DFT results

Pt2SSe5Sn (Cm), atomically thin sheet, 1 layer; PBE+D3(BJ); mean nearest-neighbour distance: 2.502 Å; height difference Δz between the highest and lowest atoms: 3.120 Å; length of lattice vector a: 3.719 Å; unit-cell parameter b: 19.20 Å
Fe3Sn (P63/mmc), (0001) surface plane, 4.3 Å film; DFT-PBEsol; mean nearest-neighbour distance: 2.452 Å; slab thickness between the outermost nuclei: 2.949 Å; shortest nearest-neighbor distance: 2.357 Å
NiPtZr2 (P21/m), (010) surface plane, 8.4 Å film; DFT-PBE; mean nearest-neighbour distance: 2.613 Å; slab thickness between the outermost nuclei: 6.343 Å; shortest nearest-neighbor distance: 2.571 Å
CoF4Ni (Cmmm), (010) surface plane, 6.7 Å film; DFT-PBE; mean nearest-neighbour distance: 1.998 Å; slab thickness between the outermost nuclei: 6.133 Å; shortest nearest-neighbor distance: 1.974 Å
AlLiO2 (P41212), (001) surface plane, 6.3 Å film; DFT-PBE; mean nearest-neighbour distance: 1.748 Å; slab thickness between the outermost nuclei: 4.931 Å; shortest nearest-neighbor distance: 1.677 Å
B2FeNi (Pmn21), (010) surface plane, 5.1 Å film; DFT (LDA) (remark: doubtful); mean nearest-neighbour distance: 1.904 Å; slab thickness between the outermost nuclei: 3.911 Å; shortest nearest-neighbor distance: 1.801 Å
CoNiGeSi, (001) film, about 9 Å thick (on the ordered crystal's own axes), with Pt for the outermost Co; DFT-PBEsol; mean nearest-neighbour distance: 2.355 Å; height difference Δz between the highest and lowest atoms: 8.376 Å; nearest-neighbor distance between a substituted site and the rest of the film: 2.337 Å
ordered Hf0.5Zr0.5O2 (I-4m2), (100) surface plane, 8.0 Å film; DFT-PBE; mean nearest-neighbour distance: 2.005 Å; slab thickness between the outermost nuclei: 6.312 Å; shortest nearest-neighbor distance: 1.939 Å
S phase (Al2CuMg), (001) surface plane, 10.6 Å film; DFT-PBEsol; mean nearest-neighbour distance: 2.518 Å; slab thickness between the outermost nuclei: 9.726 Å; shortest nearest-neighbor distance: 2.457 Å
rock salt AlN, (110) surface plane, 5.7 Å film; DFT-PBEsol; mean nearest-neighbour distance: 1.907 Å; slab thickness between the outermost nuclei: 4.231 Å; shortest nearest-neighbor distance: 1.905 Å
ordered Sc0.5Al0.5N (R-3m), (11-20) surface plane, 6.1 Å film; DFT-PBE; mean nearest-neighbour distance: 1.975 Å; slab thickness between the outermost nuclei: 4.668 Å; shortest nearest-neighbor distance: 1.904 Å
ordered In0.4Ga0.4Al0.2P (R3m), (11-20) surface plane, 4.0 Å film; DFT-PBEsol; mean nearest-neighbour distance: 2.333 Å; slab thickness between the outermost nuclei: 2.686 Å; shortest nearest-neighbor distance: 2.283 Å
Ir2MoSi2Zr (Pmn21), (100) surface plane, 5.7 Å film; DFT-r2SCAN; mean nearest-neighbour distance: 2.455 Å; slab thickness between the outermost nuclei: 4.065 Å; shortest nearest-neighbor distance: 2.316 Å
ordered Hf0.5Zr0.5 (P-6m2), (11-20) surface plane, 4.8 Å film; DFT-PBEsol; mean nearest-neighbour distance: 2.937 Å; slab thickness between the outermost nuclei: 3.017 Å; shortest nearest-neighbor distance: 2.902 Å
HfZrNi2Sn2 (R3m), (11-20) surface, 6.5 Å film; DFT-PBE; mean nearest-neighbour distance: 2.592 Å; slab thickness between the outermost nuclei: 4.652 Å; shortest nearest-neighbor distance: 2.535 Å
Ru2Si2Y (I4/mmm), (100) surface plane, 6.2 Å film; DFT-PBEsol; mean nearest-neighbour distance: 2.487 Å; slab thickness between the outermost nuclei: 4.171 Å; shortest nearest-neighbor distance: 2.310 Å